Simulation summary

At the PBEsol level, Cl4Cu2Zn (space group I-42m) shows a static dielectric constant of 6.2. At the PBEsol level, Br2Cl4Cs2S (space group I4/mmm) shows a static dielectric constant of 8.0. At the PBEsol level, AgCuI4Mg (space group I-4) shows a static dielectric constant of 6.3. At the PBEsol level, K3InF4 (space group R3m) shows a static dielectric constant of 9.1. According to PBEsol, Ca2CsIO6 (space group R3) has a static dielectric constant of 9.7. According to PBEsol, Br2Cl2Cs2Mg (space group I4/mmm) has a static dielectric constant of 7.0. According to SOGGA, La2PoS2 (space group P-3m1) has a static dielectric constant of 16.0. According to PBEsol, Cl6NaRb2Rh (space group P-3m1) has a static dielectric constant of 6.1.